First-principles data

Ru/o-ZrO2/Ru stack in short circuit ((111)-oriented Pca2_1 film, (0001)-oriented metal), 6 cation planes thick, hcp Ru strained to fit the film, abrupt single-domain model, polarization counted from cubic fluorite, with 1/2 N added for each outermost cation at its top interface, polarized away from the top interface / LDA on r2SCAN+rVV10 geometries (remark: not checked against measurements) / shift of the top interface's electron barrier from the stoichiometric interface's 0.26 eV
heterostructure of monolayer PtS2 on polar monolayer CuBiP2S6, polar layer strained into a √3×√3 on 1×1 coincidence cell at 30° rotation, with both its copper side and its dipole facing PtS2 / r2SCAN+rVV10 (remark: not checked against measurements) / conduction band offset (PtS2's edge minus the polar layer's) -0.942 eV / conduction band edge of PtS2 relative to the vacuum below the polar layer -4.774 eV
amorphous In-Zn oxide (In:Zn = 1:2), O atom (neighbours Zn at 1.98 Å (which has 4 O), In at 2.12 Å (5 O), In at 2.21 Å (4 O); 3.75 Å from the defect) at an O vacancy holding one H (charge -1; as H on metal; the missing O was bonded to 3 In and 1 Zn; nearest metals In at 2.2 Å, In at 2.2 Å, Zn at 2.3 Å, In at 2.3 Å and In at 3.1 Å) / r2SCAN (remark: not checked against measurements; a learned potential made the glass; it may ionize in a larger cell; metals trap two of the electrons, and in HSE06 such forms are almost never as stable as charge +1; without the cell's charged background, about 0.2 eV higher per unit of positive charge; with the core hole its sign may differ) / initial-state O 1s binding-energy shift (relative to its element's mean in the defect-free film) -0.40 eV / initial-state O 1s binding-energy shift (relative to the same atom without the defect) -0.42 eV
a-InGaZnO (In:Ga:Zn = 4:2:3), O atom (neighbours Zn at 1.94 Å (which has 4 O), Zn at 2.06 Å (4 O), In at 2.15 Å (5 O), In at 2.21 Å (5 O)), sample 5, generated by quenching, no defect introduced, smeared by 1 eV, energy axis anchored to the peak position measured for ZnO / LAK with a full core hole on r2SCAN geometries (remark: not checked against measurements; a learned potential made the glass) / peak cross-section of the O K-edge absorption (1st of 5 peaks) 0.81 Mb / peak cross-section of the O K-edge absorption (2nd of 5 peaks) 0.85 Mb / peak cross-section of the O K-edge absorption (3rd of 5 peaks) 0.82 Mb / peak cross-section of the O K-edge absorption (4th of 5 peaks) 0.42 Mb / peak cross-section of the O K-edge absorption (5th of 5 peaks) 0.46 Mb
clean Ta(110), N atom (bonded to 5 Ta of the surface) of reacted NF3 (split into N (on Ta) and 3 × F (on Ta)), adsorbed at a surface density of 0.81 × 10¹⁴ per cm² / RPBE ΔSCF on r2SCAN+rVV10 geometries (remark: its lab check passed, but had no case like this; other products may be lower) / core-level N 1s binding energy (from the Fermi level, calibrated to one measured line) 397.39 eV
gaseous InCp3, name: tris(cyclopentadienyl)indium / PBE0-D3(BJ)//ωB97X-D3(BJ) (remark: not checked against measurements) / vertical ionization energy 7.67 eV / adiabatic ionization energy 7.32 eV / adiabatic electron affinity (the anion is rearranged) 1.37 eV / anion vertical detachment energy (the anion is rearranged) 2.05 eV
R3m InGaZnO4 with Nb substituted for 6.25% of the In atoms (7.7×10²⁰ cm⁻³), layered crystal, Ga and Zn never sharing a layer, neutral dopant supercell, cell not relaxed after doping (undoped r2SCAN lattice), 3m site, no spin-orbit / LAK on r2SCAN geometries (remark: not checked against measurements; another form is close in energy, and other methods may prefer it) / shift on doping of the lowest level into which the conduction band edge splits (majority spin) 0.003 eV / spectral weight of the lowest level into which the conduction band edge splits (majority spin) 88 % / shift on doping of the second-lowest level into which the conduction band edge splits (majority spin) 0.322 eV / spectral weight of the second-lowest level into which the conduction band edge splits (majority spin) 11 %
zinc-blende ZnSe (F-43m), vacancy of Zn next to interstitial H, charge -1, C3v symmetry, local vibrational mode: the 2nd highest of 2, a bend or wag of H across its bond to Se, 2-fold degenerate / r2SCAN / harmonic wavenumber 488 cm-1 / harmonic wavenumber (64-site cell, one k-point) 510 cm-1 / harmonic wavenumber (D in place of the defect's H) 352 cm-1
reaction of the HF2⁻ anion with Ti(OH)3–OTi(OH)3 (model compound for TiO2) that cleaves the Ti–O linkage in water, 6 additional explicit waters, etchant concentration 1 mol/L, via initial coordination of the entering group to the metal / ωB97M-V/C-PCM//B3LYP-D4 (remark: this method missed its lab check; a lower path may exist; the metal has fewer neighbors than in many solids, so may react far more easily than its film; the metal may hold too few waters; ωB97M-V's barriers on metals are below measured ones; forms with a further bridge, which can be much lower, were left out) / Gibbs energy barrier at 25 °C (largest rise from the reactants or any minimum reached first) 40.8 kJ/mol / log10 of the Eyring rate per bond in s⁻¹ (25 °C, 1 mol/L of etchant) 5.6
wurtzite-type AlN with calcium substituted on 16.7% and zirconium on 16.7% of the cation sites, (0001) epitaxial film, 0% biaxial strain, alloy modeled by one Al32Ca8Zr8N48 SQS, polarization reversal of 48 formula units along the lowest path found without constraints / HSE06 on r2SCAN+rVV10 geometries / theoretical band gap (at the transition state) 3.03 eV
clean Ir(111), ordered monolayer of the amine C8H19N (R-NH2 → RNH2*, R = octyl), coverage 5.24 molecules nm⁻², 1 per surface cell / BEEF-vdW on rev-vdW-DF2 geometries (remark: this kind of calculation missed its lab check; such changes were mostly too negative) / change in work function on coating -3.60 eV
β-Si3N4(0001) with 6.0 NH2 and 6.0 NH per nm², band of the antisymmetric Si-N stretch of NH2 bonded to two Si (one mode per cell) at the reacting site after the step N-H* + MoCl5 → N-MoCl4* + HCl, 1.5 nm² cell / rev-vdW-DF2 (remark: other bonds also changed, which the equation doesn't show; the product may have lower forms) / mean length of the stretching bonds 1.841 Å
splitting of surface-bound CH3CHCH2 into surface-bound CH2CHCH2 and H on the Al/Co-terminated (110) face of CoAl already carrying 6.6 AlCl adsorbates per square nanometer, 0.91 nm² of surface per periodic cell / optB88-vdW//rev-vdW-DF2 (remark: the same calculation in rev-vdW-DF2 missed its lab check on clean surfaces' barriers; the layer rearranges into a higher form than its reference, and a lower one may exist) / activation barrier from the adsorbed reactant 1.43 eV / energy of the transition state relative to the gas-phase reactant 1.06 eV / energy of the transition state less that on the clean surface, both relative to the gas 1.74 eV
clean β-Ga2O3(010) surface, C atom (in C4H10Ga; bonded to 2 H, C and Ga; C-C 1.53 Å, C-Ga 1.96 Å) of reacted GaEt3 (split into C4H10Ga (on O) and C2H5 (on Ga)), adsorbed at a surface density of 0.73 × 10¹⁴ per cm² / HSE06 ΔSCF on r2SCAN+rVV10 geometries (remark: not checked against measurements; the surface is metastable, as it has a lower form; other products may be lower) / core-level C 1s binding-energy shift (relative to C bonded to 2 H, C and Ga in gaseous GaEt3) 0.10 eV
Zr2Al2O7 (amorphous), one triplet O2 molecule, lowest-energy site in one cell, centered 1.71 Å from the nearest atom of the pristine glass, shortest O–O contact 2.21 Å / PBE0-D3(BJ) on r2SCAN+rVV10 geometries (remark: not checked against measurements; a learned potential made the glass; the search can miss sites where the gas takes an electron or reacts; the gas is partly an ion, which semilocal DFT favours; some of the gas's spin passes to the glass) / solution energy (from the free gas, negative if bound) 2.14 eV
m-ZrO2, complex formed by a Cl substitutional on O and an O vacancy, charge +2, spin 1/2, on the O site with 3 Zr at a mean 2.09 Å and the O site with 3 Zr at a mean 2.09 Å, about C1 symmetry, nucleus: Zr with 6 O at 2.03 to 2.29 Å and 1 Cl at 2.55 Å, 6.07 Å from the atom with the most spin / HSE06 (remark: hardly checked against measurements for such a metal; the orbital term is left out, and may be large; the isotropic part lacks core polarization) / axial ⁹¹Zr hyperfine coupling b (A∥ = a + 2b) -1.58 MHz
MgO, complex formed by a B substitutional on Mg and a Li substitutional on Mg, charge +1, spin 1/2, about Cs symmetry, nucleus: Mg with 6 O at 2.00 to 2.20 Å, 2.2 Å from the atom with the most spin / r2SCAN on HSE06 geometries (remark: HSE06, which gave the structure, may spread the hole too far) / quadrupole coupling eQVzz/h of ²⁵Mg 2.62 MHz / net spin on the atom (in its Voronoi cell) 0.004 electrons
SiH3SiH2SiH2 adsorbed on Ni-terminated δ-Ni2Si(100) (axes b < a < c) precovered with 22.9 Ni per nm², 1.05 nm² cell / rev-vdW-DF2 / net Bader charge on the adsorbate 0.24 e / work function change on adsorption -0.28 eV / highest harmonic wavenumber of the adsorbate 2164 cm-1
aqueous Si–N bond breaking in Si(NH2)F2–N(SiH3)2 (model cluster for silicon nitride) by the HO2⁻ ion without breaking its O–O bond, 3 additional explicit water molecules, 1 M etchant, associative mechanism / ωB97M-V/C-PCM//B3LYP-D4 (remark: this method missed its lab check; no saddle was found, so a constrained structure stands in for it) / Gibbs energy of the first transition state relative to the separated reactants (Si-O forms, 25 °C) 24.5 kJ/mol
InGaZnO4 (P2/m), Mg on Zn's site next to N on O's site, with its cations ordered, on the O site with 2 Ga + 2 Zn neighbours at a mean 1.99 Å, net spin 2 μB at charge +3 and 1 μB at charge +2, in a metastable form at charge +3 / HSE06 (remark: one charge is never the lowest (negative U); the pair isn't bound at some charges; such values missed their lab check) / relaxation energy (charge +3, from the geometry of charge +2) 1.35 eV / Huang Rhys factor (charge +3, from the geometry of charge +2) 39 / effective phonon energy (charge +3, along the +3/+2 configuration coordinate) 31 meV / relaxation energy (charge +2, from the geometry of charge +3) 1.53 eV / Huang Rhys factor (charge +2, from the geometry of charge +3) 41 / effective phonon energy (charge +2, along the +3/+2 configuration coordinate) 34 meV
VC (Fm-3m), in tension along [100], other stresses relaxed / r2SCAN (remark: not checked against measurements; approximate; only a few wavevectors were tested) / true stress at the first instability (by a soft phonon) 22.5 GPa / engineering tensile strain at the first instability 4.9 %
hydroxylated wurtzite ZnO(0001), with 5.6 bridging OH per nm², Cl atom (bonded to Si; one of 2 alike) of intact adsorbed SiHCl3, coverage 0.92 per nm² / HSE06 ΔSCF on r2SCAN+rVV10 geometries (remark: its lab check passed, but had no case like this; the slab has an unscreened polarization field; the slab's own field lowers the top's lines by roughly 0.2 eV against the substrate's; at best metastable, as a reacted form is lower; a bond of the surface opens) / core-level Cl 2p3/2 binding energy (from the vacuum level of the adsorbate-free surface, calibrated to one measured line) 202.59 eV
As-site vacancy near the interface of Al2O3 atop As-terminated In0.5Ga0.5As(001), 9.7 Å into the In0.5Ga0.5As from interface 1, the upper As-terminated (001) face of In0.5Ga0.5As against Al2O3, at a site bonded to 2 Ga + 2 In, Fermi level at the VBM of In0.5Ga0.5As, against grey As / HISS (remark: one site in one model; not converged with the cell's size; not checked against measurements) / formation energy (charge -1) 4.22 eV
baddeleyite-type HfO2, complex formed by a Sc substitutional on Hf and a Sc substitutional on Hf, charge 0, atom: O with 1 O at 1.49 Å, 1 Sc at 2.10 Å and 1 Hf at 2.23 Å, 2.1 Å from the defect / HSE06 ΔSCF on r2SCAN geometries (remark: such values missed their lab check) / core-level O 1s binding-energy shift (relative to the same site in the perfect crystal) 2.64 eV / core-level O 1s binding-energy shift (relative to the mean over O's sites in the perfect crystal) 2.38 eV
PtAl2 (#225), fluorite lattice, pulled along [211], free to deform laterally and in shear / r2SCAN / stiffness of the softest long-wavelength acoustic wave (at 5% tensile strain) 20.5 GPa / stiffness of the softest long-wavelength acoustic wave (at 6.2% tensile strain) 12.1 GPa
MoC (P-6m2), Ta on Mo's site, rich limits set by the pure elements or spontaneous vacancies, ignoring other compounds / optB86b-vdW on r2SCAN geometries (remark: not checked against measurements) / solution energy (Mo-rich, Ta from bulk Ta) -0.19 eV / solution energy (C-rich, Ta from bulk Ta) -0.64 eV
ordered Ga0.5Al0.5Sb (#115), K substitutional on Ga, ordered alloy, elemental reference states for all atomic chemical potentials / rev-vdW-DF2 with HSE06 band edges (remark: not converged with the cell's size; not checked against measurements) / formation energy with Fermi level in mid gap 2.03 eV / most stable charge with Fermi level in mid gap -2 e
a-C:H with 36 at.% H (modeled as C96H54), reaction C=C + HCl → C(Cl)-CH of one molecule with one C=C bond, at one 1.34 Å bond picked for a low transition state, with the attacked C bonded to 3 C, and the double bond's other C to 1 H and 2 C at angles of 119° and 126° to the bond, at the transition state / r2SCAN+rVV10 (remark: the glass is a bond-switching model) / imaginary wavenumber with the rest of the glass held still 388 cm-1 / distance from the attacked C to the double bond's other C 1.45 Å / distance from the attacked C to the molecule's Cl 2.90 Å / distance from the molecule's Cl to the transferred H 2.10 Å / distance from the double bond's other C to the transferred H 1.13 Å
TaC (#225), vacancy-mediated Fe diffusion, substitutional on the C site, paired with V_C / r2SCAN (remark: this method missed its lab check) / activation energy of diffusion at a fixed vacancy concentration 2.29 eV
the gas-phase ligand exchange Co(tmeda)Cl2 + SiH(CH3)3 → CoH(tmeda)Cl + SiCl(CH3)3, tmeda: tetramethylethylenediamine / transition-state theory with Eckart tunneling on ωB97M-V//ωB97X-D3(BJ) (remark: not checked against measurements) / log10 of the reaction probability per collision (100 °C, high-pressure limit) -20.3 / log10 of the reaction probability per collision (200 °C, high-pressure limit) -17.4 / log10 of the reaction probability per collision (300 °C, high-pressure limit) -15.5 / log10 of the reaction probability per collision (400 °C, high-pressure limit) -14.2
SiO2 on strained Si0.75Ge0.25(001), lattice-matched in-plane to Si, Si dangling bond (backed by two Si and one Ge, a centre of the Pb family) with N in place of the Si near the interface, 0.9 Å from interface 1 on the Si0.75Ge0.25 side / HSE06 (remark: one site in one model; not checked against measurements) / passivation reaction energy (negative if exothermic) exchanging atoms with N2 molecules and Si (Fermi level at mid-gap of Si0.75Ge0.25) -1.54 eV
Gd,Ti-codoped polar orthorhombic (Pca2_1) Hf0.5Zr0.5O2 with Gd on 6.25% and Ti on 3.12% of the cation sites and compensating vacancies on 1.56% of the O sites, no applied stress, random alloy modelled by one Zr15Hf14Gd2TiO63 SQS, single-domain, axis convention: 1 the longest axis, 3 parallel to P on the fluorite-referenced branch / PBEsol (remark: not checked against measurements; functionals disagree widely) / piezoelectric constant e33 -1.17 C/m²